[r2SCAN molecular dynamics] adsorbate-free Si₀.₅Ge₀.₅(100) with p(2×2) dimer buckling, recoil ejection of Ge from the surface, kick along the outward normal to the Ge atom, which has 2 Ge-Ge and 1 Ge-Si bonds to the surface and is outermost, 1.22 nm² cell at 0 K, one trajectory after a recoil of 7.518 eV: net upward shift of the germanium atom 13.26 fs into the trajectory = 0.58 Å, net upward shift of the germanium atom 24.39 fs into the trajectory = 1.03 Å, net upward shift of the germanium atom 39.78 fs into the trajectory = 1.56 Å, net upward shift of the germanium atom 58.18 fs into the trajectory = 2.08 Å, net upward shift of the germanium atom 75.94 fs into the trajectory = 2.52 Å, net upward shift of the germanium atom 99.55 fs into the trajectory = 3.01 Å